Computed values

compound; space group; system; method; remark; result
La2PdAgGe2; P-6m2; -; SevenNet-l3i5 (machine-learned potential); without LO-TO splitting; maximum zone-center phonon frequency (no LO-TO splitting) 173 cm^-1
HfVO4; P21/c; (001) facet, 14.6-Å-thick slab; HISS; -; calculated energy band gap 1.8 eV
thallium metaperiodate; I41/a; neutral missing O atom (VO), 24-site supercell, all Δμ = 0 relative to the elemental phases; DFT-HSE06; doubtful: it includes the strain energy of another functional's geometry; energy of formation -0.3 eV
FeCo2; C2/m; (001) facet, 11.9-Å-thick slab; SOGGA; -; "average DOS within approximately ±0.2 eV of the Fermi level 0.990 states/eV per atom; electron spin polarization in an energy window around EF -69.85 %; maximum local spin moment 2.615 μB"
EuHgPb; P63mc; -; HSEsol; -; net spin moment 2.3 μB per atom
indium(II) telluride; Fm-3m; Zn substitutional on In (ZnIn), substitution level 1/16; DFT-r2SCAN; doubtful; ΔE_sub 0.3 eV
Rb4IrO4; C2/m; (010) facet, 6.5-Å-thick slab; HSE03; -; calculated energy band gap 1.3 eV
LiAg3Cl4; I-42m; (100) facet, 5.8-Å-thick slab; DFT-r2SCAN; -; EA 4.4 eV
Sr3CaHf4O12; Pm; Lu substituting for Hf (site 2 of 2), 1 in 8; DFT-PBEsol; -; ΔE_sub 3.0 eV
MoNiCu; P-6m2; neutral Mo-on-Cu antisite (MoCu), 36-site supercell, all Δμ = 0 relative to the elemental phases; MACE-MPA-0 (machine-learned potential); -; energy of formation 1.0 eV
EuPd3; -; (111) film, about 7 Å thick; DFT-PBEsol; -; "a 5.795 Å; average nearest-neighbor distance 2.821 Å; thickness between the outermost atoms 5.203 Å"
Fe2CoPt; I-4m2; -; DFT-PBEsol; -; calculated energy band gap 0.0 eV
TaNbW2; F-43m; -; MS0; -; average DOS within approximately ±0.4 eV of the Fermi level 0.690 states/eV per atom
Ca2AgAu3Si2S8; P2; -; r2SCAN0; -; median optical transition energy 7.659 eV
CoPtSe4; P2/m; -; optPBE-vdW; -; lowest zone-center optical phonon frequency (negative if imaginary) 105.0 cm^-1
Na2Li2HfO4; C2/m; (001) facet, 12.2-Å-thick slab; vdW-DF2; -; ionisation energy 4.6 eV
Al2AsSb; P3m1; (11-20) facet, 10.4-Å-thick slab; HSE12; -; ionisation energy 5.5 eV
Cs3RbNa2As2; P3m1; -; WC; -; electron band mass 0.13 m_e
YPdAs; P63mc; (11-20) facet, 8.6-Å-thick slab; TASK; -; calculated energy band gap 0.6 eV
GaAl2BP4; Amm2; Pb substituting for Al, 1 in 8; r2SCAN+rVV10; -; ΔE_sub 2.9 eV
A15 Ta3Pt; -; -; DFT-PBEsol; -; "density 18.05 g/cm³; average nearest-neighbor distance 2.645 Å; a 5.139 Å; mean nearest-neighbour (NN) distance of tantalum for a coordination number of 14 2.986 Å"
CsAgCl2; -; (001) film, about 11 Å thick; HSE06@PBE; -; calculated energy band gap 4.3 eV
Mo2VSe2Te4; P3m1; Bi substituting for Se (site 1 of 2), 1 in 8; DFT-r2SCAN; doubtful: it includes the strain energy of another functional's geometry; ΔE_sub 1.7 eV
Sn5STe4; C2/m; neutral missing Sn atom (VSn) (site 3 of 3), 30-site supercell, all Δμ = 0 relative to the elemental phases; SevenNet-0 (machine-learned potential); -; energy of formation 0.3 eV
Sc3Si5; P1; neutral interstitial H (H_i), 32 atoms per supercell; r2SCAN+D3(BJ); -; average DOS within approximately ±0.4 eV of the Fermi level 0.266 states/eV per atom
Na5GaGe2; P21/m; Cd substituting for Ga, 1 in 4; r2SCAN+rVV10; doubtful: it includes the strain energy of another functional's geometry; ΔE_sub 0.9 eV
Nb14VPt; P4/mmm; neutral missing Nb atom (Va_Nb) (site 3 of 5), 32-site supercell, all Δμ = 0 relative to the elemental phases; r2SCAN+D3(BJ); -; energy of formation 2.2 eV
K2TlCl3; Immm; -; DFT-PBEsol; -; cell volume per atom 31 Å3/atom
Pd2SeS3; P21; Te substituting for Se, 1 in 4; DFT-r2SCAN; -; average DOS within approximately ±0.4 eV of the Fermi level 0.133 states/eV per atom
AsP; P21/m; Si substituting for As, 1 in 16; r2SCAN+D3(BJ); -; average DOS within approximately ±0.4 eV of the Fermi level 0.118 states/eV per atom
Pt5PdCu4; P4/mmm; (110) facet, 5.8-Å-thick slab; DFT-HSE06; doubtful; average DOS within approximately ±0.2 eV of the Fermi level 0.576 states/eV per atom
Hf4Pd; I4/mmm; Zr substituting for Hf (13-fold site), 1 in 20; DFT-PBEsol; -; ΔE_sub 0.0 eV